Calculated properties

## BeHg3Te2S2 [Cmm2]
WC results
remark: doubtful: it includes the strain energy of another functional's geometry
ΔH_mix relative to BeHg3Te4 (P-43m) and BeHg3S4 (P-43m): 28.51 meV atom⁻¹